Calculated properties

| crystal | space group | case | functional | remark | result |
|---|---|---|---|---|---|
| (010) BiZn surface | Pbca | 12.2 Å film | WC | doubtful: it includes the strain energy of another functional's geometry | surface energy γ 0.33 J/m² |
| (112̄0) Cd₃MgS₂Te₂ surface | R3m | 8.7 Å film | r2SCAN meta-GGA | - | computed lowest direct bandgap 1.998 eV |
| Cu₂GaInO₄ | P3̄m1 | neutral vacancy on the indium sublattice, 32-atom cell, from the pure elements | MACE-MPA-0 (machine-learned potential) | - | ΔE_f 4.75 eV |
| germanium carbide | P6̄m2 | 2D sheet, 2 layers | rev-vdW-DF2 | - | computed bandgap energy 1.60 eV |
| GeSi₃ | R3 | neutral germanium self-interstitial, 24-atom cell | GFN1-xTB (tight binding) | - | computed HOMO-LUMO energy gap ΔE_HL 0.070 eV |
| (010) Pb₃Se₂Te surface | P2₁/m | 6.6 Å film | DFT (PBEsol) | - | electron affinity χ 4.09 eV |
| (010) Al₄AsP₃ surface | Cm | 5.9 Å film | HSE06@PBE | - | computed bandgap energy 1.09 eV |
| Sb2Se2Te | R3m | sheet, 1 layer | r²SCAN+D4 | doubtful | ionisation energy 5.06 eV |
| ZrTi | C2/m | - | DFT (PBEsol) | - | computed bandgap energy 0.00 eV |
| BrCl₅HfZr | Cm | - | rVV10 | doubtful: it includes the strain energy of another functional's geometry | enthalpy of formation -1.86 eV/atom |
| GeSb2SeTe3 | R3m | sheet, 2 layers | rev-vdW-DF2 | doubtful | vacuum work function 5.24 eV |
| AlAs₂Ga | P4/mmm | - | PET-OMat-S (machine-learned potential) | - | enthalpy of formation -0.09 eV/atom |